Computed values

InAsO4 (I41/amd), (110) surface, 9.7 Å film
functional: HSE
electron affinity: 5.4 eV

HgZn2O3 (Fdd2), (010) surface, 5.1 Å film
functional: r²SCAN+SOC
electron affinity: 3.9 eV

PbSnTe<sub>2</sub> (R3m), (11-20) surface, 4.4 Å film
functional: MS2
electron affinity: 4.1 eV

GaSF (P3m1), nanosheet, 1 layer
functional: HSE06+D3(BJ)
remark: doubtful
electron affinity: 3.0 eV

Li<sub>4</sub>BaAs<sub>2</sub> (R-3m), (10-11) surface, 11.4 Å film
functional: LAK
electron affinity: 1.7 eV

Ba2CaAg2S4 (C2/m), (010) surface, 6.1 Å film
functional: r²SCAN
electron affinity: 3.1 eV

MgMoF<sub>6</sub> (C2/m), nanosheet, 2 layers
functional: rVV10
electron affinity: 6.3 eV

Ga<sub>2</sub>TeS, point defect Zn<sub>Ga</sub> (next to 1 Ga, 1 S and 2 Te) in a sheet, 1 in 16
functional: HSE
remark: doubtful
electron affinity: 5.2 eV

BiSbSe<sub>2</sub>Te (P2<sub>1</sub>/m), nanosheet, 2 layers
functional: TM
electron affinity: 4.6 eV

AcOH (R-3m), (10-10) surface, 3.6 Å film
functional: r²SCAN
electron affinity: 1.8 eV

GaAl2P3 (Cmc21), (110) surface, 7.6 Å film
functional: HSE
electron affinity: 3.6 eV

MgSbSe<sub>2</sub>Br (C2/m), (110) surface, 11.3 Å film
functional: DFT-LDA
electron affinity: 4.4 eV

triuranium octaoxide (U<sub>3</sub>O<sub>8</sub>) (Cmmm), (100) surface, 10.4 Å film
functional: HSE
remark: doubtful
electron affinity: 5.4 eV

SrInAlGe<sub>2</sub> (P3m1), (11-20) surface, 4.4 Å film
functional: optB88-vdW
electron affinity: 3.7 eV

In2Te5(II) (C2/c), sheet, 1 layer
functional: MS-PBEl
electron affinity: 3.9 eV

SnPtS<sub>2</sub>Se<sub>2</sub>, neutral point defect S<sub>Se</sub> (next to 1 Pt and 2 Sn) in a sheet, 36-atom cell
functional: r²SCAN+D3(BJ)-ATM
remark: doubtful
electron affinity: 4.6 eV

Rb<sub>2</sub>MoO<sub>2</sub>S<sub>2</sub> (C2/c), (001) surface, 4.2 Å film
functional: r²SCAN
electron affinity: 2.8 eV

InGaSSe (Pmn2<sub>1</sub>), (100) surface, 3.9 Å film
functional: r²SCAN
electron affinity: 4.4 eV

CuHgSI (Pna2<sub>1</sub>), (010) surface, 12.5 Å film
functional: GAM
electron affinity: 4.2 eV

BaGeOsO<sub>6</sub> (P312), (11-20) surface, 7.7 Å film
functional: GGA-PBEsol
electron affinity: 5.0 eV

ScZrTaO<sub>6</sub> (P4<sub>2</sub>nm), (100) surface, 7.2 Å film
functional: TM
electron affinity: 4.1 eV

Sc<sub>2</sub>Ag<sub>2</sub>SnS<sub>6</sub> (C2/m), (010) surface, 11.2 Å film
functional: HSEsol
electron affinity: 4.1 eV

Ca2CdSbBi (Cmc21), (100) surface, 7.0 Å film
functional: r²SCAN
electron affinity: 3.7 eV

KScSe<sub>2</sub> (R-3m), (11-20) surface, 5.9 Å film
functional: r²SCAN
electron affinity: 3.0 eV

CsClF (I4/mmm), (110) surface, 6.0 Å film
functional: HSE
electron affinity: 2.1 eV

ZrSSe (P2/m), nanosheet, 4 layers
functional: rVV10
electron affinity: 5.5 eV

Na<sub>2</sub>MgSnSe<sub>4</sub> (I-4), (100) surface, 17.2 Å film
functional: MS1
electron affinity: 3.9 eV

Pb<sub>5</sub>STe<sub>4</sub> (C2/m), (010) surface, 6.7 Å film
functional: BEEF-vdW
electron affinity: 4.5 eV

CaZnSbH (R-3m), (11-20) surface, 6.5 Å film
functional: GGA-PBEsol
electron affinity: 3.6 eV

LiSnBr<sub>3</sub> (Cmc2<sub>1</sub>), nanosheet, 1 layer
functional: vdW-DF2
electron affinity: 4.4 eV

zinc metasilicate (ZnSiO<sub>3</sub>) (Pnma), (100) surface, 9.8 Å film
functional: PBEsol+D3(BJ)
electron affinity: 3.7 eV

Ga<sub>3</sub>AlPAs<sub>3</sub> (P3m1), (11-20) surface, 7.9 Å film
functional: r²SCAN
electron affinity: 3.8 eV